First-principles data

When AgCu2PSe4 (I-42m) is calculated with PBEsol, the calculated occupied-unoccupied gap is 0.090 eV. We ran rev-vdW-DF2 on K substituting for Cs in CsP2RbZn2 (P-3m1, #164) (1 in 4) (remark: doubtful: it includes the strain energy of another functional's geometry) and found that its energy of substitution is 0.1 eV. We ran r2SCAN on HfSiTa (Fmmm, #69) and found that its density ρ is 12.12 g/cm³, its mean NN distance is 2.724 Å and its mean separation ⟨d⟩ between hafnium and its 5 closest neighbors is 2.768 Å. When NbRuTaW (F-43m, #216) is calculated with WC, the mean Fermi velocity ⟨vF⟩ is 3.566 10⁵ m/s. When Bi2In3Sr2 (C2/m, #12) is calculated with HSE12+SOC, the DOS near EF (about ±0.2 eV) is 0.379 states/eV per atom. When an IrOSc3(10-10) slab (R-3c, #167) (7.0 Å film) is calculated with SG4 (remark: doubtful: it includes the strain energy of another functional's geometry), the surface energy is 1.5 J/m². When a neutral Ga vacancy defect (site 2 of 3) in Al3Ga3N5P (Pm, #6) (24-atom cell) is calculated with PBEsol+SOC, the net spin magnetisation per cell is 0.984 Bohr magnetons, the highest spin magnetic moment among all atomic sites is 0.335 Bohr magnetons and the largest magnitude of the atomic orbital moment μL is 0.000 Bohr magnetons. We ran r2SCAN on Cr2O8Sr3 (C2, #5) and found that its calculated maximum bandgap in the neighbourhood of the Fermi energy is 2.221 eV and its calculated occupied-unoccupied gap is 0.232 eV.